{"compound": "GaSb", "space_group": "No. 216", "system": "(111) coherent twin boundary, rotational twin, εxx = εyy = +2% (x, y in the twin plane), one twin every 35 Å", "method": "HSE06 on r²SCAN geometries", "remark": "not checked against measurements", "computed Eg without the fault [eV]": 0.399}
{"compound": "C", "space_group": "Fd-3m", "system": "coherent twin boundary on (111), under 2% compressive biaxial strain in the plane, repeated every 35 Å", "method": "HSE06 on r²SCAN geometries", "remark": "not checked against measurements", "computed Eg without the fault [eV]": 5.346}
{"compound": "AlN", "space_group": "No. 186", "system": "IDB*-type inversion domain boundary on the (10-10) plane, periodic images 30 Å apart", "method": "r2SCAN", "remark": "not checked against measurements", "computed Eg without the fault [eV]": 4.906}
{"compound": "CdSe", "space_group": "No. 216", "system": "(111) extrinsic stacking fault, periodic images 57 Å apart", "method": "HSE06 on r²SCAN geometries", "computed Eg without the fault [eV]": 1.486}
{"compound": "CdTe", "space_group": "No. 216", "system": "(111) ISF, ε∥ = −2% (biaxial, in-plane, tension positive), repeat distance 42 Å", "method": "HSE06 on r²SCAN geometries", "remark": "not checked against measurements", "computed Eg without the fault [eV]": 1.505}
{"compound": "CSi", "space_group": "No. 186", "system": "(0001) 1SSF(3,1), polytype 4H, Zhdanov indices towards the silicon face, 2% equibiaxial in-plane tension (strain), supercell with a fault every 50 Å", "method": "HSE06 on r²SCAN geometries", "remark": "not checked against measurements", "computed Eg without the fault [eV]": 3.056}
{"compound": "AsIn", "space_group": "No. 216", "system": "(111) ISF, periodic images 49 Å apart", "method": "HSE06 on r²SCAN geometries", "remark": "the cell has little or no gap", "computed Eg without the fault [eV]": 0.344}
{"compound": "AlAs", "space_group": "No. 216", "system": "(111) ISF, in-plane biaxial strain of +2% (positive = tensile), periodic array with 46 Å spacing", "method": "r2SCAN", "remark": "not checked against measurements", "computed Eg without the fault [eV]": 1.684}